Crystal  Space group  Functional  Remark  Energy relative to the composition-weighted average of MgO and ZnO in their Fm-3m forms [meV per atom]
Mg3ZnO4  Pm-3m  LDA (VWN)  doubtful: it includes the strain energy of another functional's geometry  -6.306
MgZnO2  P4/mmm  DFT (LDA)  -  -14.97